Simulation summary

Compound, Theory, Shortest Ta–N bond length between adsorbate and surface [Å], Shortest Ta(adsorbate)–Ta(surface) bond length [Å], Shortest C–Ta bond length between adsorbate and surface [Å], Shortest H–Ta bond length between adsorbate and surface [Å], Shortest N–Ta bond length between adsorbate and surface [Å], Longest C-C bond length in the adsorbate [Å]
Ta((CH3)3CN)(N(CH3)2)3(NH3) adsorbed on N-terminated ε-TaN(10-11), rev-vdW-DF2, 2.11, 3.31, 2.64, 2.24, 2.26, 1.55